DD-RSH-CAM predicts that Cd on Zn's site in MgZn3Se4 [P-43m] (an ordered alloy) has an only stable charge state of 0.00 e.